DFT results

compound  system  method  remark  result
Sb-site-doped GaSb (F-43m) with 5.5×10²⁰ Sn atoms per cm³ (3.12% of that sublattice)  ordered neutral dopants, r2SCAN+rVV10 lattice parameters of the pristine host, spin-orbit coupling neglected  LAK on r²SCAN geometries  not checked against measurements  E$_{VBM}$ − E$_{F}$ (pristine host, rigid bands, equal hole concentration) 0.255 eV; density of states at the Fermi energy for a rigid-band model of the pristine host with equal hole density 3.4e+21 per eV per cm³
Zn-site-doped ZnTe (F-43m) with 2.8×10²⁰ Na atoms per cm³ (1.56% of that sublattice)  ordered neutral dopants, r2SCAN+rVV10 lattice parameters of the pristine host, spin-orbit coupling neglected  TASK on r²SCAN geometries  not checked against measurements  E$_{VBM}$ − E$_{F}$ (pristine host, rigid bands, equal hole concentration) 0.104 eV; density of states at the Fermi energy for a rigid-band model of the pristine host with equal hole density 4.1e+21 per eV per cm³
2H-MoSe2 (P63/mmc) with P on 1% of the Se sites (3.2×10²⁰ cm⁻³)  bulk layered crystal, periodic array of neutral dopants, at the undoped r2SCAN+rVV10 lattice, no spin-orbit coupling  r²SCAN on r²SCAN+rVV10 geometries  not checked against measurements  Fermi level position below the valence band maximum 0.136 eV; E$_{CBM}$ − E$_{F}$ 1.086 eV
GaSb (F-43m) with Be on 3.12% of the Ga sites (5.5×10²⁰ cm⁻³)  periodic array of neutral dopants, at the undoped r2SCAN+rVV10 lattice, no spin-orbit coupling  LAK on r²SCAN geometries  not checked against measurements  Fermi level position below the valence band maximum of the undoped host at the same hole concentration with a jellium background 0.254 eV
AlSb (F-43m) with Cd on 3.12% of the Al sites (5.4×10²⁰ cm⁻³)  periodic array of neutral dopants, at the undoped r2SCAN+rVV10 lattice, no spin-orbit coupling  HSE06 on r²SCAN geometries  not checked against measurements  Fermi level position below the valence band maximum 0.164 eV; E$_{CBM}$ − E$_{F}$ 1.827 eV
InAlP2 (P-4m2) with Si on 6.25% of the P sites (1.4×10²¹ cm⁻³)  ordered alloy, periodic array of neutral dopants, at the undoped r2SCAN lattice, no spin-orbit coupling  LAK on r²SCAN geometries  not checked against measurements  E$_{VBM}$ − E$_{F}$ (pristine host, rigid bands, equal hole concentration) 0.282 eV; density of states at the Fermi energy for a rigid-band model of the pristine host with equal hole density 9.7e+21 per eV per cm³
SiGe:Mg (F-43m, [Mg] = 1.5×10²¹ cm⁻³, 6.25% of the Ge sublattice)  ordered alloy phase, periodic dopants in the neutral charge state, undoped r2SCAN lattice vectors, spin-orbit effects omitted  DFT (r2SCAN)  not checked against measurements  E$_{VBM}$ − E$_{F}$ (pristine host, rigid bands, equal hole concentration) 0.673 eV; density of states at the Fermi energy for a rigid-band model of the pristine host with equal hole density 7.8e+21 per eV per cm³
GaAlAs2 (P-4m2) with Si on 3.12% of the As sites (6.8×10²⁰ cm⁻³)  ordered alloy, periodic array of neutral dopants, at the undoped r2SCAN lattice, no spin-orbit coupling  HSE06 on r²SCAN geometries  not checked against measurements  Fermi level position below the valence band maximum 0.186 eV; E$_{CBM}$ − E$_{F}$ 1.917 eV
cubic BN (F-43m) with Be on 1.56% of the B sites (1.3×10²¹ cm⁻³)  periodic array of neutral dopants, at the undoped r2SCAN lattice, no spin-orbit coupling  DFT (r2SCAN)  not checked against measurements  Fermi level position below the valence band maximum 0.184 eV; E$_{CBM}$ − E$_{F}$ 5.135 eV
Mg-substituted Ge (Fd-3m, dopant site fraction 3.12%, dopant density 1.4×10²¹ cm⁻³)  periodic charge-neutral doping, pristine r2SCAN lattice constants, SOC not included, using the L-valley conduction band edge  HSE06 on r²SCAN geometries  not checked against measurements  Fermi level position below the valence band maximum of the undoped host at the same hole concentration with a jellium background 0.741 eV
AlP:C (F-43m, [C] = 1.5×10²¹ cm⁻³, 6.25% of the P sublattice)  periodic charge-neutral doping, pristine r2SCAN lattice constants, SOC not included  HSE06 on r²SCAN geometries  not checked against measurements  Fermi level position below the valence band maximum 0.205 eV; E$_{CBM}$ − E$_{F}$ 2.431 eV
P-4m2 InAlP$_{2}$ doped with 1.4×10^21 cm^-3 C on P sites (6.25% substitution)  ordered alloy phase, periodic dopants in the neutral charge state, undoped r2SCAN lattice vectors, spin-orbit effects omitted  TASK on r²SCAN geometries  not checked against measurements  Fermi level position below the valence band maximum of the undoped host at the same hole concentration with a jellium background 0.303 eV
Al-site-doped AlAs (F-43m) with 6.8×10²⁰ Be atoms per cm³ (3.12% of that sublattice)  periodic charge-neutral doping, pristine r2SCAN lattice constants, SOC not included  TASK on r²SCAN geometries  not checked against measurements  Fermi level position below the valence band maximum 0.142 eV; E$_{CBM}$ − E$_{F}$ 2.571 eV
ZnSe:N (F-43m, [N] = 1.4×10²¹ cm⁻³, 6.25% of the Se sublattice)  periodic charge-neutral doping, pristine r2SCAN lattice constants, SOC not included  DFT (r2SCAN)  not checked against measurements  E$_{VBM}$ − E$_{F}$ (pristine host, rigid bands, equal hole concentration) 0.225 eV; density of states at the Fermi energy for a rigid-band model of the pristine host with equal hole density 9.5e+21 per eV per cm³
ZnTe:P (F-43m, [P] = 1.1×10²¹ cm⁻³, 6.25% of the Te sublattice)  ordered neutral dopants, r2SCAN+rVV10 lattice parameters of the pristine host, spin-orbit coupling neglected  DFT (r2SCAN)  not checked against measurements  Fermi level position below the valence band maximum of the undoped host at the same hole concentration with a jellium background 0.250 eV
Te-site-doped CdTe (F-43m) with 2.3×10²⁰ N atoms per cm³ (1.56% of that sublattice)  ordered neutral dopants, r2SCAN+rVV10 lattice parameters of the pristine host, spin-orbit coupling neglected  TASK on r²SCAN geometries  not checked against measurements  Fermi level position below the valence band maximum of the undoped host at the same hole concentration with a jellium background 0.081 eV